DyNi₁₂Tl₃ [No. 123] | DFT-PBE | a-axis length: 3.802 Å | c: 15.15 Å
Si<sub>8</sub>CGe<sub>7</sub> [Amm2, orthorhombic], ε_[100] = -1%, uniaxial | DFT-r2SCAN | a-axis length: 3.783 Å | cell length b: 15.25 Å | c: 10.82 Å | theoretical density: 3.964 g/cm³ | average nearest-neighbor distance: 2.267 Å | d<sub>min</sub>(Si–first shell): 1.946 Å